C5H7Br2ClN2O (P21/c) | r2SCAN+rVV10 | principal component of the electric field gradient at the oxygen site -13.4 ×10²¹ V/m² | EFG asymmetry parameter η at the O site 0.85 | unsigned quadrupole coupling constant (QCC) of O 8.27 MHz | max. NQR freq. (O) 2.24 MHz | principal component of the electric field gradient at the chlorine site 1.55 ×10²¹ V/m² | EFG asymmetry parameter η at the Cl site 0.76